[PET-MAD-S 1.6 (machine-learned potential)] Be₃Zn₃SeTe₅ (space group P3m1) (remark: without LO-TO splitting): highest phonon wavenumber at q = 0 (without LO–TO splitting) = 511 cm⁻¹
[vdW-DF2] Pt8Pd2ZnHg (space group I4/mmm): formation enthalpy = -0.02 eV atom⁻¹